First-principles data

Calculations on Rb2WSe4 (Pnma, No. 62) with r2SCAN+rVV10 yield a second-order elastic constant C11 of 33.4 GPa, a second-order elastic constant C12 of 8.6 GPa, a second-order elastic constant C13 of 10.5 GPa, a second-order elastic constant C22 of 38.2 GPa, a second-order elastic constant C23 of 7.4 GPa and a second-order elastic constant C33 of 33.2 GPa.
With DFT (r2SCAN), we obtain for Ho3Ir3Ga8 (Immm, No. 71) a first-neighbor distance r(Ga–Ga) of 2.52 Å, a closest Ir–Ga contact distance of 2.54 Å, a closest Ho–Ir contact distance of 2.93 Å and a closest Ho–Ga contact distance of 3.01 Å.
Calculations on Sc6C3S2 (C2/m, No. 12) with DFT (r2SCAN) yield an incompressibility of 110 GPa.
With r2SCAN+rVV10, we obtain for CaSn2Bi (P4/mmm, No. 123) a bismuth electric field gradient (V_zz) of 61.3 ×10²¹ V/m², a Bi-site field-gradient asymmetry parameter of 0.00, a Bi NQCC (absolute value) of 626 MHz and a highest Bi NQR frequency of 104 MHz.
Calculations on CuNiMnTe3 (P21/m, No. 11) with r2SCAN+rVV10 yield a Te 5s electron count per atom (filled states) of 1.9, a band center ε_5s − E_F of occupied Te states of -11.53 eV, a Te 5p electron count per atom (filled states) of 4.5 and a band center ε_5p − E_F of occupied Te states of -3.18 eV.
Calculations on CrP2O7 (P21, No. 4) with r2SCAN+U yield a bulk modulus divided by modulus of rigidity of 1.54, a longitudinal acoustic velocity of 6.56 km/s, a sound velocity v_T (shear mode) of 3.87 km/s, a mean sound speed of 4.29 km/s, a Debye temperature T_D of 552 K and an amorphous limit of the lattice thermal conductivity of 1.5 W/(m·K).
Calculations on Ta2CuZn (P4mm, No. 99) with DFT (r2SCAN) yield a closest Cu–Zn contact distance of 2.53 Å, a closest Ta–Cu contact distance of 2.75 Å and a first-neighbor distance r(Ta–Ta) of 2.80 Å.
With DFT (r2SCAN), we obtain for LaNi2Si2 (I4/mmm) a mean ε2 over 800–2500 nm (interband only, no Drude term) of 21.
With DFT (r2SCAN), we obtain for YCu2AlGe (I4mm, No. 107) a Re(ε) at 633 nm of -0.90 and an imaginary part of the dielectric function at 633 nm of 14.
Calculations on Cs2PbZnCl6 (Fm-3m, No. 225) with r2SCAN+rVV10 yield a conduction-band effective mass of 0.36 m_0.
Calculations on CaHg(SO4)2 (P-3m1, No. 164) with DFT (r2SCAN) yield a closest S–O contact distance of 1.46 Å, a closest Hg–O contact distance of 2.34 Å and a closest Ca–O contact distance of 2.47 Å.
Calculations on Sr3YbI8 (Cm, No. 8) with r2SCAN+rVV10 yield a formation enthalpy of -1.85 eV per atom.
With r2SCAN+rVV10, we obtain for iron-57 Mössbauer spectra of C6H8FeN4O3 (P-1, No. 2) an isomeric shift of Fe referred to alpha iron of -0.33 mm/s, an electric quadrupole splitting at the iron nucleus of 0.63 mm/s, an iron electric field gradient (V_zz) of 3.27 ×10²¹ V/m² and a Fe-site field-gradient asymmetry parameter of 1.
Calculations on CoFeTa4O12 (Cmmm, No. 65) with r2SCAN+U yield an incompressibility of 207 GPa.
With DFT (r2SCAN), we obtain for AuSc5Se4 (I4/m, No. 87) a (ρλ)_max (worst transport axis) of 63.0 ×10⁻¹⁶ Ω m².
With r2SCAN+rVV10, we obtain for KSmS2 (R-3m, No. 166) a potassium electric field gradient (V_zz) of -1.53 ×10²¹ V/m², a K-site field-gradient asymmetry parameter of 0.00, a K NQCC (absolute value) of 2.23 MHz, a highest K NQR frequency of 1.11 MHz, a sulfur electric field gradient (V_zz) of 0.05 ×10²¹ V/m² and a S-site field-gradient asymmetry parameter of 0.00.
Calculations on SrMn(PO4)2 (C2/m, No. 12) with r2SCAN+U shifted to the HSE06 gap yield a real part of the refractive index at 589 nm with the electric field 34° off the a axis of 1.92, an index of refraction at 7° to the b-axis for a wavelength of 589 nm of 1.98 and a n at 589 nm along the indicatrix axis 31° from the crystallographic c axis of 1.99.
Calculations on Tl3Ge2Br7 (I4/mmm, No. 139) with r2SCAN with spin–orbit coupling yield a SOC-corrected r2SCAN band gap of 0.90 eV.
With DFT (r2SCAN), we obtain for PdCu8 (I4/mmm, No. 139) (remark: metallic, and in good metals electrons carry most of the heat) an electronic part of the thermal conductivity at 300 K derived from the electrical resistivity via the W–F law of 300 W/(m·K), a bulk modulus divided by modulus of rigidity of 2.85, a longitudinal acoustic velocity of 5.06 km/s, a sound velocity v_T (shear mode) of 2.47 km/s, a mean sound speed of 2.78 km/s, a Debye temperature T_D of 363 K and an amorphous limit of the lattice thermal conductivity of 1.1 W/(m·K).
With DFT (r2SCAN), we obtain for DyPtGa (Pnma) a Re(ε) at 633 nm of -2.4 and an imaginary part of the dielectric function at 633 nm of 13.
Calculations on HgZr2I4 (C2/m, No. 12) with r2SCAN+rVV10 yield an effective mass of electrons along the crystallographic b axis of 0.41 m_0, an electron effective mass m_e* at 23° from the (001) normal of 1.4 m_0 and an electron effective mass along an axis tilted 4 degrees from [10−1] of 4.3 m_0.
With r2SCAN+U, we obtain for La5FeRe3O16 (P-1, No. 2) a pressure coefficient of the band gap dE_g/dP of -8.0 meV/GPa, a calculated ∂E_g/∂(ln V) of 1.17 eV, a calculated hydrostatic deformation potential of the lowest direct gap (dE/d ln V) of 0.86 eV, a fractional change in magnetic moment per fractional change in volume of -0.02 and a K of 146 GPa.
With r2SCAN+rVV10, we obtain for PdZr2Se6 (C2/m) an electronic density of states at the Fermi level N(E_F) of 0.37 per eV per atom.
With DFT (r2SCAN), we obtain for La2NiS (Cmcm, No. 63) a S NQCC (absolute value) of 1.29 MHz and a highest S NQR frequency of 0.690 MHz.